DFT results

HSE06 gives Cd₆S₅Te (R3) (P = 6 GPa) a volumetric change of -8.686 %.
r²SCAN predicts that La₂Pd₂Tl (P4/mbm) (P = 3 GPa) has a volumetric change of -3.647 %.
PBEsol gives SmNiRuGe2 (I-4m2) (at 1.5 GPa) a volumetric change of -1.244 %.
r²SCAN gives CdZnO2 (I41/amd) (at 10 GPa) a volumetric change of -5.274 %.
r²SCAN predicts that Ga₃BN₂P₂ (P3m1) (P = 12 GPa) has a volumetric change of -8.175 %.
r²SCAN gives Ba2AuCuAs2 (P-6m2) (at 8 GPa) a volumetric change of -10.58 %.
r²SCAN predicts that Fe₇Co₅PtNi (P4mm) (P = 5 GPa) has a volumetric change of -2.389 %.
r²SCAN gives Ga₃B₂SbN₃As₃ (P31m) (P = 3 GPa) a volumetric change of -2.712 %.
PBEsol gives MoMn₃Pd₁₂ (P4/mmm) (P = 3 GPa) a volumetric change of -1.473 %.
HSE06 gives Al₄SiC₄ (P6₃mc) (P = 4.5 GPa) a volumetric change of -2.328 %.
r²SCAN gives Mn₃NbZn₈ (P3m1) (P = 15 GPa) a volumetric change of -11.14 %.
r²SCAN gives ordered Ta₀.₂Nb₀.₈N (R3̄m) (P = 3 GPa) a volumetric change of -0.906 %.
HSE06+D3 predicts that Ga₆Al₂Se₅S₃ (P3m1) (P = 2 GPa) has a volumetric change of -6.563 %.
r²SCAN gives Ru2NiCuAl2 (P4mm) (at 5 GPa) a volumetric change of -2.262 %.
HSE06 predicts that LiAlO₂ (P6₃/mmc) (P = 4 GPa) has a volumetric change of -2.508 %.
r²SCAN gives MgLa₂CoC (P4/mmm) (P = 4 GPa) a volumetric change of -4.799 %.
r2SCAN+D3(BJ) gives W₂N₃ (P6₃/mmc) (P = 6 GPa) a volumetric change of -4.705 %.
r²SCAN gives MoNi₅ (P6̄2m) (P = 20 GPa) a volumetric change of -6.739 %.
r²SCAN gives Pb2Zn2SeTe3 (P-4m2) (at 3 GPa) a volumetric change of -7.539 %.
HSE06 predicts that PbCdF4 (P4/mmm) (at 15 GPa) has a volumetric change of -12.04 %.
HSE06 gives Li₂AgF₃ (P3̄m1) (P = 3 GPa) a volumetric change of -3.853 %.
r²SCAN gives Ta₂AlC MAX phase (P6₃/mmc) (P = 15 GPa) a volumetric change of -6.110 %.
HSE06+D3 predicts that CClN (I4mm) (at 1.5 GPa) has a volumetric change of -15.90 %.
r²SCAN gives Nb₅Si₃ (I4/mcm) (P = 8 GPa) a volumetric change of -3.570 %.